formula, symmetry, case, theory, result
HfVCS, P-6m2, on the lattice of HfNbCS, r²SCAN, mean distance to the nearest neighbour 2.327 Å; mean distance from the V site to its 3 nearest neighbours 2.187 Å
B3PN2, Cmcm, -, AFQMC, cohesive energy 5.857 eV/atom